We ran DFT-PBEsol on Re-doped Cu(111)/bcc Ta(110) coincidence interface (one solute atom per 0.78 nm², matched at 14:10 surface cells, rotated by 10.2°, Ta strained by 3.1% and -2.7%) (remark: the same calculation in r2SCAN missed its lab check; an idealized interface, with no sites tried inside the Ta; the conductor would break within itself first) and found that its Rice-Wang change in work of separation per solute atom, solute on the Ta fracture surface (negative if embrittling) is 0.72 eV.
We ran DFT-r2SCAN on Ni occupying a Co site at the coincidence-site-lattice Σ5 (310)[001] symmetric tilt boundary in fluorite CoSi2 (one solute atom per 0.89 nm²) (remark: not checked against measurements; the host has moments that may be an artifact; the fracture surfaces are metastable) and found that its solute-induced change in the work of separation per solute atom in the Rice-Wang model, lowest-energy site on either fracture surface (negative = embrittling) is -0.10 eV, its change in work of separation per unit area (solute at its most stable site on either fracture surface) is -0.02 J/m^2 and its surface segregation energy from a substitutional site in bulk CoSi2, solute at its most stable site on either fracture surface (negative if bound) is -0.23 eV.
When Ta substituting for Al at the coincidence interface of NiAl(110) with Ru(0001) (one solute atom per 0.93 nm², matched at 8:15 surface cells, rotated by 30°, Ru strained by -0.2% and -2.2%) is calculated with DFT-PBEsol (remark: the same calculation in r2SCAN missed its lab check; an idealized interface, with no sites tried inside the Ru; the conductor would break within itself first), the Rice-Wang change in work of separation per solute atom, solute on the Ru fracture surface (negative if embrittling) is 2.37 eV.
We ran DFT-PBEsol on Nb at the coincidence interface of Cu(111) with Ti-terminated TiN(111) (one solute atom per 0.66 nm², matched at 4:3 surface cells, rotated by 30°, TiN strained by -2.4% and -2.4%) (remark: the same calculation in r2SCAN missed its lab check; an idealized interface, with no sites tried inside the TiN; the conductor would break within itself first) and found that its ΔW_sep per solute atom (Rice-Wang), solute on the TiN fracture surface, negative for embrittlement is 1.21 eV.
We ran RPBE on Al substituting for Si at the coincidence interface of tetragonal MoSi2(110) with Ta-terminated WC-type TaN(0001) (one solute atom per 0.71 nm², matched at 4:9 surface cells, rotated by 0.1°, TaN strained by 2.8% and 2.5%) (remark: the same calculation in r2SCAN missed its lab check; an idealized interface, with no sites tried inside the TaN; the conductor would break within itself first) and found that its ΔW_sep per solute atom (Rice-Wang), solute on the MoSi2 fracture surface, negative for embrittlement is -0.02 eV.
We ran RPBE on Cl substituting for Co at the coincidence interface of B20 CoSi(001) with Ti(0001) (one solute atom per 1.15 nm², matched at 6:15 surface cells, rotated by 0°, Ti strained by 3.4% and -0.5%) (remark: the same calculation in r2SCAN missed its lab check; an idealized interface, with no sites tried inside the Ti; the partner has distorted; a lower, rearranged form isn't counted; the interface was relaxed in a higher electronic state; the conductor would break within itself first) and found that its Rice-Wang change in work of separation per solute atom, solute on the Ti fracture surface (negative if embrittling) is -3.50 eV.
When Mo_Co at the Si-terminated CoSi2(111)/Ta-terminated WC-type TaN(0001) coincidence interface (one solute atom per 0.86 nm², matched at 7:12 surface cells, rotated by 10.9°, TaN strained by -2.2% and -2.2%) is calculated with DFT-r2SCAN (remark: this method missed its lab check; an idealized interface, with no sites tried inside the TaN; the conductor would break within itself first), the ΔW_sep per solute atom (Rice-Wang), solute on the TaN fracture surface, negative for embrittlement is 1.92 eV and the solute-induced change in the work of separation per unit area, with the solute left on the TaN fracture surface is 0.36 J/m^2.
We ran DFT-PBEsol on S solute at the (10-13)[1-210] symmetrical tilt grain boundary in hcp Ru (one solute atom per 0.67 nm²) (remark: only its sign in r2SCAN was checked against measurements) and found that its solute-induced change in the work of separation per solute atom in the Rice-Wang model, lowest-energy site on either fracture surface (negative = embrittling) is -3.44 eV.
We ran DFT-PBEsol on Co occupying an interfacial Ti site in the coherent C54 TiSi2(001)/O-terminated α-quartz SiO2(0001) heterostructure (one solute atom per 0.59 nm², matched at 1:1 surface cells, rotated by 0.1°, SiO2 strained by -2.9% and -3.4%, with a the shortest axis and c the longest) (remark: the same calculation in r2SCAN missed its lab check; an idealized interface, with no sites tried inside the SiO2; the conductor would break within itself first; the fracture surfaces are metastable; the bare oxygen-rich face may have a lower form) and found that its ΔW_sep per solute atom (Rice-Wang), solute on the TiSi2 fracture surface, negative for embrittlement is -1.05 eV.
We ran RPBE on Bi at the bcc Mo Σ19 (116)[1-10] symmetric tilt boundary (one solute atom per 0.61 nm²) (remark: only its sign in r2SCAN was checked against measurements) and found that its solute-induced change in the work of separation per solute atom in the Rice-Wang model, lowest-energy site on either fracture surface (negative = embrittling) is -2.52 eV.
When Pd at the Σ17(410)[001] STGB in fcc Cu (one solute atom per 0.79 nm²) is calculated with DFT-PBEsol (remark: only its sign in r2SCAN was checked against measurements), the Rice-Wang embrittlement energy per solute atom, signed negative for embrittlers and positive for cohesion enhancers, solute not redistributed after cleavage is 0.46 eV.
We ran DFT-PBEsol on Co on the Ti site at the (113) twin boundary in C54 TiSi2 (one solute atom per 0.72 nm², with a the shortest axis and c the longest) (remark: not checked against measurements; the fracture surfaces are metastable) and found that its solute-induced change in the work of separation per solute atom in the Rice-Wang model, lowest-energy site on either fracture surface (negative = embrittling) is -0.03 eV.
We ran DFT-r2SCAN on Sn at the Ir(111)/TiN(111) coincidence interface with Ti-terminated TiN (one solute atom per 1.02 nm², matched at 16:13 surface cells, rotated by 13.9°, TiN strained by 0.8% and 0.8%) (remark: this method missed its lab check; an idealized interface, with no sites tried inside the TiN; the conductor would break within itself first) and found that its Rice-Wang change in work of separation per solute atom, solute on the Ir fracture surface (negative if embrittling) is -1.93 eV and its ΔW_sep per unit area, solute staying with the Ir slab on separation is -0.30 J/m^2.
When interstitial N at the coincidence interface of tetragonal MoSi2(110) with N-terminated TiN(111) (one solute atom per 0.71 nm², matched at 4:9 surface cells, rotated by 0.1°, TiN strained by 0.9% and 0.6%) is calculated with DFT-r2SCAN (remark: this method missed its lab check; an idealized interface, with no sites tried inside the TiN; the fracture surfaces are metastable), the ΔW_sep per solute atom (Rice-Wang), solute on the MoSi2 fracture surface, negative for embrittlement is -1.34 eV and the solute-induced change in the work of separation per unit area, with the solute left on the MoSi2 fracture surface is -0.30 J/m^2.
We ran DFT-PBEsol on Fe at the coincidence interface of Mo(110) with β-Si3N4(0001) (one solute atom per 1.05 nm², matched at 15:2 surface cells, rotated by 19.5°, Si3N4 strained by 3.6% and 1.5%) (remark: the same calculation in r2SCAN missed its lab check; an idealized interface, with no sites tried inside the Si3N4; the fracture surfaces are metastable) and found that its Rice-Wang change in work of separation per solute atom, solute on the Mo fracture surface (negative if embrittling) is 0.78 eV.
We ran DFT-r2SCAN on nickel at the coincidence-lattice interface between Cu(111) and the N-terminated (000-1) face of wurtzite-structure AlN (one solute atom per 0.72 nm², matched at 13:9 surface cells, rotated by 13.9°, AlN strained by -2.2% and -2.2%) (remark: this method missed its lab check; an idealized interface, with no sites tried inside the AlN; the cell's two interfaces act on each other across the thin layer; the conductor would break within itself first; the fracture surfaces are metastable) and found that its Rice-Wang change in work of separation per solute atom, solute on the Cu fracture surface (negative if embrittling) is 0.04 eV and its ΔW_sep per unit area, solute staying with the Cu slab on separation is 0.01 J/m^2.
We ran DFT-PBEsol on Nb at the coincidence interface of Cu(111) with Ta-terminated WC-type TaN(0001) (one solute atom per 0.66 nm², matched at 4:3 surface cells, rotated by 30°, TaN strained by -0.6% and -0.6%) (remark: the same calculation in r2SCAN missed its lab check; an idealized interface, with no sites tried inside the TaN; the conductor would break within itself first) and found that its ΔW_sep per solute atom (Rice-Wang), solute on the TaN fracture surface, negative for embrittlement is 0.87 eV.
We ran RPBE+D4 on H at the coincidence interface of Cu(111) with two sheets of 2H-MoS2 (one solute atom per 1.04 nm², matched at 19:12 surface cells, rotated by 6.6°, MoS2 strained by -0.2% and -0.2%) (remark: the same calculation in r2SCAN missed its lab check; an idealized interface, with no sites tried inside the MoS2; includes a transfer of charge that parted faces wouldn't have) and found that its ΔW_sep per solute atom (Rice-Wang), solute on the MoS2 fracture surface, negative for embrittlement is 1.13 eV.
We ran DFT-r2SCAN on H in an interstitial site at the N-terminated wurtzite-AlN(000-1)/NiAl(110) coincidence interface (one solute atom per 0.93 nm², matched at 8:11 surface cells, rotated by 12.4°, AlN strained by 3.7% and -2.7%) (remark: this method missed its lab check; an idealized interface, with no sites tried inside the AlN; the conductor would break within itself first) and found that its ΔW_sep per solute atom (Rice-Wang), solute on the NiAl fracture surface, negative for embrittlement is -0.42 eV and its solute-induced change in the work of separation per unit area, with the solute left on the NiAl fracture surface is -0.07 J/m^2.
We ran DFT-PBEsol on interfacial Co at coincident Ir(111)/Ti(0001) (one solute atom per 1.02 nm², matched at 16:13 surface cells, rotated by 13.9°, Ti strained by 2.7% and 2.7%) (remark: the same calculation in r2SCAN missed its lab check; an idealized interface, with no sites tried inside the Ti; the interface's composition is only metastable; a lower structure may exist; the conductor would break within itself first) and found that its Rice-Wang change in work of separation per solute atom, solute on the Ir fracture surface (negative if embrittling) is -0.04 eV.
When substitutional Mo on the Al sublattice at the (211) twin boundary in θ-CuAl2 (one solute atom per 0.74 nm²) is calculated with DFT-PBEsol (remark: not checked against measurements), the solute-induced change in the work of separation per solute atom in the Rice-Wang model, lowest-energy site on either fracture surface (negative = embrittling) is 0.68 eV.
We ran RPBE+D4 on Al solute at the Ru(0001)∥BLG coincidence-lattice interface (one solute atom per 0.82 nm², matched at 13:16 surface cells, rotated by 13.9°, graphene strained by -1% and -1%) (remark: the same calculation in r2SCAN missed its lab check; an idealized interface, with no sites tried inside the graphene; its dispersion energy is unsure; its electronic state is unsure) and found that its Rice-Wang cohesion enhancement per segregant atom on the graphene fracture face (negative values indicate embrittlement) is 4.41 eV.
We ran DFT-r2SCAN on Cl at the Σ17 (530)[001] STGB in bcc W (one solute atom per 0.88 nm²) (remark: only its sign was checked against measurements) and found that its Rice-Wang embrittlement energy per solute atom, signed negative for embrittlers and positive for cohesion enhancers, solute not redistributed after cleavage is -4.44 eV and its ΔW_sep (solute at its as-cleaved surface site) is -0.81 J/m^2.
We ran DFT-r2SCAN on Sn segregated at the Σ9 (221)[1-10] symmetric tilt grain boundary in fcc Rh (one solute atom per 0.87 nm²) (remark: only its sign was checked against measurements; the host has moments that may be an artifact) and found that its Rice-Wang embrittlement energy per solute atom, signed negative for embrittlers and positive for cohesion enhancers, solute not redistributed after cleavage is -0.95 eV and its ΔW_sep (solute at its as-cleaved surface site) is -0.18 J/m^2.